DFT results

At the r2SCAN with semicore states level, a Ga atom (bonded to 4 O at 1.80 to 1.95 Å) in amorphous InGaZnO4 of low density (5.24 g/cm³) (defect-free, quenched sample 5) (remark: such values missed their lab check; a learned potential made the glass) shows a quadrupole coupling C_Q of ⁷¹Ga of 26.3 MHz.